Calculated properties

We ran r²SCAN+D3(BJ)-ATM+SOC on ordered PtS₀.₅Te₁.₅ (space group C2/m, #12) and found that its density of states within about 0.4 eV of the Fermi level is 0.258 states/eV per atom.
When neutral tellurium on the zinc site in TeZn (space group P3̄m1, #164) (supercell of 36 atoms, under zinc-rich conditions) is calculated with rVV10, the formation energy is 2.8 eV.